Task: estimate the r²SCAN + T-matrix and Boltzmann transport result for a Se dopant on a C site (SeC) in zinc blende SiC (net charge +2 per defect, number density 1 x 10^20/cm^3, scattering by free charge carriers excluded) (remark: this method missed its lab check on dopants that give free carriers; the defect's scattering is probably a little low; may not be converged in the phonon mesh).
Answer: reduction of the lattice thermal conductivity at 300 K 57 % and added thermal resistivity at 300 K 2.6 m K/kW